Computed values

crystal  space group  case  method  remark  result
gaseous IrCp(CO)(PF3)  -  name: carbonyl(cyclopentadienyl)(trifluorophosphine)iridium  binary-encounter-Bethe (BEB) theory on Hartree-Fock orbitals with an ωB97M-V threshold  not checked against measurements; Hartree-Fock's electronic state may differ from DFT's  peak total electron-impact ionization cross section 22.7 Å²; electron energy at the peak of the ionization cross section 87 eV
Ni(CH2CHCH2)Cp adsorbed on Al/Ni-terminated NiAl(110) precovered with 0.6 Ni(Cp) per nm²  -  surface cell area 1.64 nm²  rev-vdW-DF2  -  longest Ni-C bond length within the adsorbate 2.19 Å; longest C-C bond length within the adsorbate 1.44 Å
a-InGaZnO4  -  In atom (with a share of the trapped electrons; neighbours O at 2.19, 2.30, 2.37 and 2.56 Å; nearest metal Zn at 2.87 Å; 2.26 Å from the defect) at an O vacancy holding one H (charge -1; as H on metal; the missing O was bonded to 2 In and 2 Zn; nearest metals Zn at 1.6 Å, Zn at 2.2 Å, In at 2.3 Å, In at 2.6 Å and Zn at 3.1 Å)  LAK ΔSCF on r2SCAN geometries  not checked against measurements; a learned potential made the glass; it may ionize in a larger cell; metals trap two of the electrons, and in HSE06 such forms are almost never as stable as charge +1; includes a lasting rearrangement of the glass; without the cell's charged background, about 0.2 eV higher per unit of positive charge  core-level In 3d binding-energy shift (relative to its element's mean in the defect-free film) -0.79 eV
gaseous Co(C2H4)⁻  -  triplet, anion of: (ethylene)cobalt  ωB97M-V//ωB97X-D3(BJ)  the singlet is spin-contaminated, so the true gap may differ much; a ground state's spin is unsure; spin-contaminated  electronic energy of the singlet relative to the triplet 0.26 eV
pristine β-Si3N4(0001)  -  band of the rock of CH2 bonded to C and N (mixed with the rock of CH3 bonded to C; 3 modes per cell) at the reacting site after the step Hf(NEtMe)4 → Hf(NEtMe)3* + NEtMe*, cell area 1.5 nm²  DFT-PBEsol  such values missed their lab check in r2SCAN+rVV10; the product may have lower forms  harmonic wavenumber (intensity-weighted mean) 750 cm-1
fourth transition state in the aqueous cleavage of the Si-O bond of Si(NH2)2(OH)-OSiH3 (a cluster model of silicon oxynitride) by water  -  3 further explicit waters, in pure water, associative path; at this point: Si-O breaks  ωB97M-V/SMD//B3LYP-D4  -  Si-O Wiberg bond order (bond to the leaving group) 0.12; intrinsic atomic orbital charge on the central Si 1.83 e; intrinsic atomic orbital charge on the leaving O -1.04 e
dissociation step *RhCl(CO)2 → *RhCl(CO) + *CO on the (110) facet of RhAl terminated by both Al and Rh  -  -  harmonic transition-state theory on RPBE//rev-vdW-DF2  it probably has a faster way to split  log10 of the forward rate constant in s⁻¹ (200 °C) 11.0; log10 of the forward rate constant in s⁻¹ (300 °C) 11.4; log10 of the forward rate constant in s⁻¹ (400 °C) 11.6; log10 of the backward rate constant in s⁻¹ (300 °C, per site at unit coverages) 3.5; log10 of the reaction probability per collision from the gas (300 °C) 0.0
amorphous SiO2 with 4.1 OH per nm²  -  C atom (in C12H33HfN4; bonded to 2 H, N and C; C-N 1.46 Å, C-C 1.53 Å; one of 3 alike) of reacted Hf(NEtMe)4 (turned into C12H33HfN4 (with H from the slab, on O)), coverage 0.69 per nm²  r2SCAN ΔSCF on r2SCAN+rVV10 geometries  not checked against measurements; one small patch, and a learned potential made the glass; the surface is metastable, as it has a lower form; other products may be lower  core-level C 1s binding-energy shift (relative to C bonded to 2 H, N and C in gaseous Hf(NEtMe)4) -0.63 eV; initial-state part of the C 1s shift (relative to C bonded to 2 H, N and C in gaseous Hf(NEtMe)4) -0.02 eV; final-state (screening) part of the C 1s shift (relative to C bonded to 2 H, N and C in gaseous Hf(NEtMe)4) -0.61 eV
an extra Al atom in amorphous Ru70Ta30  -  relaxed from the largest voids, mean over sites  DFT-r2SCAN  a learned potential made the glass  Bader charge of Al (at the easiest hop's saddle) 1.82 e; Bader volume of Al (at the easiest hop's saddle) 6.0 Å³; magnetic moment of Al (at the easiest hop's saddle) 0.0 μB; distance from Al to its nearest atom (at the easiest hop's saddle) 2.36 Å
(001) surface of brookite (Pbca) TiO2  -  long axis a, with water at a chemical potential of -1.5 eV from a free molecule's energy at 0 K, lowest termination found  r2SCAN+rVV10  not checked against measurements  water coverage 2.0 H2O per nm²
Si28B6P4O75 glass (a borophosphosilicate with Si, B and P in the atomic proportions 14:3:2)  -  reaction P=O + H2O → P(OH)-OH of one molecule with one P=O bond, at one 1.45 Å bond picked as typical, with the attacked P bonded to O at 1.45, O at 1.57, O at 1.57 and O at 1.58 Å, and the double bond's O to P at 1.45 Å, the 2nd of 2 such  PBE0-D3(BJ) on r2SCAN+rVV10 geometries  not checked against measurements; the glass is a bond-switching model  energy of the molecule beside the bond before it reacts (relative to the free gas and the empty glass) -0.71 eV
TiF3 on Si-terminated C54-TiSi2(111)  -  -  detailed balance with unit sticking on r2SCAN+rVV10//rev-vdW-DF2  the same calculation in rev-vdW-DF2 missed its lab check on binding energies  log10 of the desorption rate constant in s⁻¹ (200 °C) -1.7; log10 of the desorption rate constant in s⁻¹ (300 °C) 1.5; log10 of the desorption rate constant in s⁻¹ (400 °C) 3.6
(2×1)-reconstructed Si(100) surface with each dimer atom capped by a single H  -  band of the antisymmetric N-C stretch of CH3 bonded to N (mixed with the rock of CH3 bonded to N; 2 modes per cell) at the reacting site after the step Si-H* + HfCp(NMe2)3 → Si-Hf(C5H5)(NMe2)2* + HNMe2, cell area 1.2 nm²  r2SCAN+rVV10  the product may have lower forms  mean length of the stretching bonds 1.448 Å; Cartesian force constant between the bond's two atoms (along the bond) 20.2 eV/Å²; share of the named motion in the band 54 %
AlMe2Cl adsorbed on hydroxylated bixbyite Y2O3(111), with 3.1 bridging OH per nm²  -  molecularly adsorbed at 0.52 per nm²  RPA+rSE@PBEsol//r2SCAN+rVV10  not checked against measurements; counts from the monomer, though the vapour can be largely dimers  adsorption energy (negative if bound) -3.22 eV
rock salt-type AlN:Ca,Si (4.17% Ca, 4.17% Si, relative to all cations)  -  σ = 0, single SQS configuration, Al44Ca2Si2N48  r2SCAN+rVV10  -  effective coordination number of N 5.8; mean bond length of N 2.024 Å
Al3Sc  Pm-3m  Sc antisite on the Al site  PBEsol + dilute-defect thermodynamics  not checked against measurements  effective formation energy at low temperature (stoichiometric crystal) 1.70 eV
pristine TiN(100)  -  MoCl5 adsorbed on a full inhibitor layer of bis(dimethylamino)dimethylsilane (bound by SiMe2(NMe2)2 → SiC4H12N* + C2H6N*; 1.1 per nm²), 1.78 nm² supercell, gas pressure 10 Pa  transition-state theory on optB88-vdW//r2SCAN+rVV10  not checked against measurements; with estimated vibrations  log10 of the equilibrium fractional coverage by the intact molecule, ignoring reactions (400 °C) 0.0
Ru(0001)-p(2×2)-O (θ = 1/4, hcp sites)  -  surface Ru atom (bonded to 9 Ru, and to N of the adsorbate; 1.1 Å below the adsorbate-free surface's top heavy atom; one of 2 alike) beside intact adsorbed Sn(NMe2)4, coverage = 0.99/nm2  r2SCAN+rVV10  at best metastable, as a reacted form is lower; a bond of the surface opens  shortest bond length Ru-Ru 2.63 Å; longest bond length Ru-Ru 2.76 Å; bond length Ru-N (to the adsorbate) 2.23 Å
Si–O bond cleavage by aqueous OH⁻ at SiF2-O in the SiF2O(SiH2O)2 ring (a cluster model of strained SiO2)  -  3 additional explicit H₂O, etchant at 1 mol L⁻¹, associative reaction path  PBE0-D3(BJ)/SMD//B3LYP-D4  this method missed its lab check  Gibbs energy barrier at 25 °C (largest rise from the reactants or any minimum reached first) 34.5 kJ/mol; log10 of the Eyring rate per bond in s⁻¹ (25 °C, 1 mol/L of etchant) 6.8
amorphous HfO2 surface bearing 6.7 OH groups per nm²  -  MoCl5 adsorbed on a full inhibitor layer of butylphosphonic acid (bound by BuPO3H2 + OH* → PC4H10O3* + H2O; 3.3 per nm²), less one molecule per cell,, 1.19 nm² supercell  transition-state theory on optB88-vdW//r2SCAN+rVV10  not checked against measurements; one patch of a glass that a learned potential made; with estimated vibrations  Arrhenius activation energy of molecular desorption (400 °C) 1.42 eV; log10 of the rate constant of molecular desorption in s⁻¹ (250 °C) 5.3; log10 of the rate constant of molecular desorption in s⁻¹ (400 °C) 8.4; log10 of the rate constant of molecular desorption in s⁻¹ (550 °C) 10.3
the gas-phase reaction SEt → S + Et  -  -  PBE0-D3(BJ)  -  S-C distance to the leaving ligand in the reactant 1.788 Å; total Wiberg-Mayer bond order to the leaving ligand 1.07; relaxed force constant of the bond that breaks 298 N/m; Bader charge on the leaving ligand in the reactant 0.05 e; electronic dissociation energy to unrelaxed fragments 347 kJ/mol
antiparallel bilayer of Bi2Se3 on InSe in AbbA CbAcB stacking  -  anion positions in capital letters, lowest plane first, strained to remove the lattice mismatch  HSE06-D3(BJ) on r2SCAN+rVV10 geometries  not checked against measurements; sensitive to the layer spacing, which this method didn't relax  energy relative to AbbA BaCbA stacking -24.50 meV per unit cell
LaF3(0001)  -  reaction La(OiPr)* + 2 F* → La vacancy + LaF2(OiPr)(g) at a top La atom (originally bonded to 9 F), 1.33 nm² cell  RPBE//r2SCAN+rVV10  not checked against measurements  desorption energy of the etch product 2.71 eV
SrIrP  P2_13  relaxed using the r2SCAN functional  r2SCAN + Boltzmann transport with a constant relaxation time  this method missed its lab check on Hall coefficients for a constant mean free path  ordinary weak-field Hall coefficient at 295 K (negative if electron-like) 12.2 ×10⁻¹⁰ m³/C